DFT results

At the N12-SX level, Ba2 Hf1 O10 Si2 Zr1 (space group P-1) (remark: doubtful: it includes the strain energy of another functional's geometry) shows an energy of mixing from BaHfSiO5 and BaZrSiO5 in the C2/c structure of -0.093 meV/atom.